Task: estimate the PBE0-D3(BJ)//ωB97X-D3(BJ) result for the product complex of the gas-phase ligand exchange Ti(N(CH3)2)2Cl2 + SiH2Cl2 → Ti(N(CH3)2)Cl3 + SiH2ClN(CH3)2 (singlet) (remark: not checked against measurements).
Answer: ΔH_298 with respect to the isolated reactants -54.7 kJ mol⁻¹

Task: estimate the DFT-HSE06 result for N replacing O complexed with Ge replacing La in A-type lanthanum(III) oxide (in its lowest form at each charge) (remark: not checked against measurements).
Answer: lowest eigenvalue of the elastic dipole tensor in charge state +2, with the Fermi level at the VBM (positive for lattice expansion) -8.9 eV, second-largest principal value of the elastic dipole tensor P$_{ij}$ at q = +2 with the Fermi level at the valence band edge (positive sign for expansion) -1.1 eV and maximum principal elastic dipole, charge +2, E$_F$ − E$_{VBM}$ = 0 (positive for expansion) 5.2 eV

Task: estimate the optB86b-vdW on r²SCAN geometries result for Pt replacing N in hexagonal niobium mononitride (NbN) (space group P$\bar{6}$m2, No. 187) (remark: not checked against measurements).
Answer: dissolution energy of Pt with bulk Pt and N$_2$ as reference states 9.17 eV

Task: estimate the r²SCAN+rVV10 result for the etch step (*Si)2(*SiH)SnH + H2O2(g) → (*Si)2SnH(OH) + *SiH(OH) (H2O2 breaking the Sn-Si dimer bond; Sn in place of the reacting Si atom) on H/Si(100)-(2×1) with H-Si-Si-H dimers (1.18 nm² cell).
Answer: change in outward dipole moment per cell from the initial surface to the transition state 0.13 e Å, net charge on the reacting Sn atom at the transition state from Hirshfeld population analysis 0.17 e, net charge on the reacting Si atom at the transition state from Hirshfeld population analysis 0.08 e and outward dipole moment of the cell with the products adsorbed, relative to the unreacted surface 0.12 e Å

Task: estimate the HSE06 (partly with r²SCAN force constants) + T-matrix and Boltzmann transport result for Zn replacing Ga in corundum-type gallia (charge +1, 2 unpaired electrons, no free-carrier scattering, 1e20 defects/cm³, averaged over directions) (remark: the same calculation in r2SCAN missed its lab check on dopants that give free carriers; the defect's scattering is probably a little low; leaves out scattering by the defect's spin or reorientation; the change in the bonds probably reaches beyond the atoms calculated).
Answer: lattice thermal conductivity at 300 K with a boundary scattering length of 20 nm 5.12 W/(m·K), lattice thermal conductivity at 300 K with a boundary scattering length of 100 nm 7.47 W/(m·K) and lattice thermal conductivity at 300 K with a boundary scattering length of 1000 nm 10.6 W/(m·K)

Task: estimate the RPBE result for Si dangling bond (Ge, O, Si back bonds) near the interface in HfO$_2$/SiO$_2$/Si$_{0.5}$Ge$_{0.5}$(001) strained to match Si (0.4 Å into the Si0.5Ge0.5 from interface 4, the lower (001) face of Si0.5Ge0.5 against SiO2, total charge 0, reaction: among the atoms of Si• + HF, a step that breaks Hf-F and forms Si-F) (remark: one path at one site in one model; a more direct path may be much lower; not checked against measurements).
Answer: apparent reaction barrier measured from the isolated neutral dangling bond and gaseous HF -0.06 eV

Q: What does DFT-r2SCAN give for an In atom (bonded to 6 O; 3.63 Å from the defect) at an O vacancy holding one H (charge +1; as H on metal; the missing O was bonded to 3 In and 1 Zn; nearest metals Zn at 1.9 Å, In at 2.1 Å, In at 2.2 Å, In at 2.8 Å and Zn at 3.0 Å) in amorphous 5:1:3 indium-gallium-zinc oxide (remark: not checked against measurements; a learned potential made the glass; without the cell's charged background, about 0.2 eV higher per unit of positive charge; with the core hole its sign may differ)?
A: The In 1s BE shift (initial state only) vs. mean In BE of the defect-free film is -0.04 eV and the ΔE$_B$(In 1s, initial state) with respect to the same site in the defect-free cell is 0.00 eV.

Q: What does one-shot HSE06 on r²SCAN+rVV10 orbitals and geometries give for a free-standing (0001) film of 6 cation layers cut from hexagonal (P-3m1) La2O3 (indexed on a 3.9 × 3.9 × 6.1 Å cell, 2×2 cell, bare, doped with 1 Si for La and 1 N for O per 53 Å² cell, dopants in the outermost cation layer) (remark: not checked against measurements; includes a lasting rearrangement of the host; the k-mesh can miss a band edge)?
A: The ionisation energy at the face closer to the dopants is 4.57 eV, the E$_{vac}$ − E$_{VBM}$ at the far surface is 5.03 eV, the electron affinity (E$_{vac}$ − E$_C$), near-dopant face is 0.88 eV, the depth of the conduction band minimum below the vacuum level of the far face is 1.34 eV and the calculated band gap (counting any surface states) is 3.69 eV.

Task: estimate the ωB97M-V//r²SCAN+rVV10 result for WF6 adsorbed on GaN(10-10), with one NH2 on each top Ga and one H on each top N (coverage 1.01 per nm², intact) (remark: not checked against measurements; a bond of the surface opens).
Answer: E$_{ads}$ (negative for stable adsorption) -1.55 eV

Task: estimate the G0W0@ωB97X-D3(BJ)//ωB97X-D3(BJ) result for gaseous Re(OH) (name: hydroxorhenium) (remark: not checked against measurements).
Answer: ionisation energy of occupied level 7, counted from the highest, degenerate levels grouped 13.0 eV, ionisation energy of occupied level 8, counted from the highest, degenerate levels grouped 13.4 eV, ionisation energy of occupied level 9, counted from the highest, degenerate levels grouped 17.0 eV and ionisation energy of occupied level 10, counted from the highest, degenerate levels grouped 30.8 eV

Task: estimate the HSE06-D3(BJ)//r²SCAN+rVV10 result for the etch step (*N)2(*NH)Si(OH) + H2O(g) + H2O(g) → (*N)2Si(OH)2···*NH2 + H2O(g) (H2O adding across the Si-N back bond (to *NH), with a second H2O as the proton's relay) on a-Si$_3$N$_4$ with 4.3 NH$_2$/nm² and 4.3 NH/nm² (at the Si that starts bonded to O at 1.64, N at 1.71, N at 1.79 and N at 1.86 Å, 1.16 nm² cell) (remark: r2SCAN+rVV10 missed its lab check on barriers; a lower path may exist; its edge-sharing tetrahedra may be unusually reactive; one patch of a glass that a learned potential made; one site of one small amorphous model; other bonds change too; the surface is metastable, as it has a lower form).
Answer: activation energy E$_a$ with respect to the adsorbed reactant state 1.87 eV, transition state energy E$_{TS}$ referenced to the free reactants 0.56 eV and reverse barrier height measured from the adsorbed product state 3.59 eV

Task: estimate the RPBE result for Ti-segregated Cu(111)/wz-AlN(0001) coincidence interface, Al-terminated (one solute atom per 0.72 nm², matched at 13:9 surface cells, rotated by 13.9°, AlN strained by -2.2% and -2.2%) (remark: the same calculation in r2SCAN missed its lab check; an idealized interface, with no sites tried inside the AlN; the conductor would break within itself first).
Answer: Rice-Wang embrittlement energy per solute atom, signed negative for embrittlers and positive for cohesion enhancers, solute ending up on the Cu fracture surface 0.10 eV

Q: What does DFT-r2SCAN give for one nitrogen atom introduced into the amorphous Ti$_{35}$Si$_{22}$N$_{43}$ structure (in one cell, at the most stable site, with nearby atoms Si 1.73, Ti 2.03, Ti 2.06, Ti 2.28, Ti 2.31 Å away, without zero-point energy) (remark: not checked against measurements; a learned potential made the glass)?
A: The solution energy per atom at the most stable site relative to N$_2$ gas is -2.53 eV.

Q: What does HSE06 ΔSCF give for a Si atom (bonded to 2 O at 1.59 to 1.67 Å, 1 C at 2.02 Å and 1 Si at 2.63 Å; 1.4 Å from the defect's centre; 1.5 Å into the amorphous SiO2 from the interface at the C face (000-1) of 4H-SiC) at an O vacancy (charge 0; 2.5 Å into the amorphous SiO2 from the interface at the C face (000-1) of 4H-SiC) in a stack of SiO$_2$/4H-SiC structure with polar interfaces (remark: atoms' shifts narrowly missed their lab check; one small model of the interface; the frozen core made Si's shifts 12% too large in test molecules)?
A: The ΔE$_B$(Si 2p) relative to the same atom in the defect-free system is -0.40 eV.

Q: What does r²SCAN+rVV10 give for the reaction SiH3* → SiH2* + H* (decomposition of an adsorbed fragment; the group's H moves to a surface Si atom that is bonded to its site) at the two atoms of one dimer (Si-SiH3 and bare Si) on otherwise H-covered 3C-SiC(001)-2×1 (1.52 nm² cell)?
A: The formed H-Si bond length in the final state (FS) is 1.49 Å.

Task: estimate the harmonic transition-state theory on RPBE//rev-vdW-DF2 result for the dissociation of adsorbed HCOOH into HCOO* and H* on Ir(111) bearing 1.9 hexafluoroacetylacetonate per nm² (1.61 nm² cell, hfac: hexafluoroacetylacetonate) (remark: any barrier to entering the layer is left out).
Answer: base-10 logarithm of the reaction probability per incident gas molecule at 300 °C, if not blocked by the layer -8.9